compound, symmetry, functional, result
monoclinic K2SrMnF6, P2_1/c, r2SCAN+U, formation energy from the elements -3.3 eV atom⁻¹
tetragonal K2MnV2O7, P-42_1m, r2SCAN+U, magnetization M 0.0 μ_B/atom
monoclinic Cd2CoNpO6, P2_1/c, r2SCAN+U shifted to the HSE06 gap, threshold energy for direct absorption of 1 per micrometer 3.18 eV; computed E_onset − E_g 0.50 eV; threshold energy for direct absorption of 10 per micrometer 3.33 eV; optical absorption coefficient for vertical transitions at a wavelength of 589 nm 0.00 per μm; ideal PCE at 0.5 μm absorber thickness (direct transitions only) 2.5 %
orthorhombic AcUPO2, Cmcm, r2SCAN meta-GGA, largest sphere-integrated spin magnetic moment 1.35 μ_B; stabilization energy of the best altermagnetic state over the best competing magnetic state -0.2 meV per magnetic atom
monoclinic Pd5Bi4, C2/m, r2SCAN meta-GGA, incompressibility 107 GPa
rhombohedral Ca2NiGa, R3m, r2SCAN+rVV10, CIE L* 81; CIE 1976 a* coordinate -1; b* 1; C* 2
Hf3Ti2Zn3, Immm, r2SCAN meta-GGA, electronic density of states at the Fermi level N(E_F) 0.51 per eV per atom
monoclinic CrP4, C2/m, HSE06 hybrid DFT, computed E_gap 0.0 eV